Simulation summary

anatase TiO2:Sb,N (2 Sb replacing Ti, 2 N replacing O, 8-formula-unit cell) (most stable configuration found, fully relaxed cell) was studied in HSE06 on r²SCAN+rVV10 geometries (remark: the same calculation in r2SCAN+rVV10 missed its lab check; these methods wrongly put other TiO2 phases below rutile), where its relative energy (rutile = 0) equals -26.6 meV per formula unit.
Al–vacancy pair on the Nb sublattice in Al3Nb in I4/mmm, #139 (Al3Ti-type structure) was studied in PBEsol (remark: not checked against measurements), where its association energy (isolated defects minus complex) for Nb vacancy and Al on Nb's site equals 0.13 eV.
Hf0.5Zr0.5O2 with the monoclinic P21/c structure and 6.25% cationic substitution by Si (epitaxially strained to the (111) plane of the polar phase at -2% biaxial strain, in its own lowest-energy orientation, single Hf15Zr15Si2O64 SQS) was studied in LDA (remark: not checked against measurements; the monoclinic phase is strongly distorted), where its calculated energy gap (counting any defect levels) equals 4.1 eV.
WSi2 in I4/mmm, #139 (C11b phase, strained along the (001) normal, no lateral cell relaxation) was studied in RPBE (remark: past the first instability in r2SCAN), where its true tensile stress at 12% strain equals 33.2 GPa, its true tensile stress at 15% strain equals 34.7 GPa, its true tensile stress at 16.3% strain equals 35.0 GPa, its true tensile stress at 18% strain equals 34.6 GPa and its true tensile stress at 21% strain equals 33.4 GPa.
Within optB88-vdW//r²SCAN+rVV10, the reaction H2 → H* + H* on clean ruthenium (10-10) surface (A = 0.92 nm² per cell) (remark: not checked against measurements; its electronic state is in doubt; r2SCAN+rVV10's magnetism here may be an artefact) is found to have a reaction energy with the products still adsorbed, referenced to the separated reactants of -1.02 eV.
Within ωB97M-V//ωB97X-D3(BJ), the dissociation of GaCl2Br⁻ into GaClBr and Cl⁻ in the gas phase (remark: not checked against measurements) is found to have a 0 K dissociation energy of 2.44 eV.
Within r²SCAN+rVV10, the reaction O-H* + HfCl4 → O-HfCl3* + HCl at a full inhibitor layer of aniline (bound by aniline → C6H6N* + H*; 1.4 per nm²), less one molecule per cell, on dehydrated amorphous SiO2 with 1.4 free OH groups per nm² and strained, exposed Si atoms (A = 1.45 nm² per cell) (remark: one patch of a glass that a learned potential made; the slab has a lower form) is found to have a Bader charge of the reacting O atom at the transition state of -1.48 e, a Bader charge of the reacting H atom at the transition state of 0.49 e, a Bader charge of the reacting Hf atom at the transition state of 2.48 e and a Bader charge of the reacting Cl atom at the transition state of -0.52 e.
Within r²SCAN+rVV10, the reaction O-H* + WCl5 → O-WCl4* + HCl on Cu2O(100) with 5.6 bridging OH per 100 Å² (model for the native oxide on copper) (A = 1.43 nm² per cell) (remark: this method missed its lab check on barriers) is found to have a ΔE‡ relative to the separated reactants of -1.64 eV.